r²SCAN run on Zr2Ta4Al7 (#166) finished: volume per atom = 16.9 Å^3/atom
r²SCAN run on Ti5Si4 (#92), iron dissolved at low concentration finished: dissolution energy of iron = 0.10 eV, Fe dissolution enthalpy under solute-saturated conditions = 0.45 eV, relaxation volume of the Fe solute = -5.9 Å³
r²SCAN run on NiGa7(BF4)8 (#1) finished: bulk elastic modulus = 11 GPa
r²SCAN run on TmFe6Sn6 (#191) (remark: 4f moments left out) finished: total magnetic moment per atom = 0.00 Bohr magnetons per atom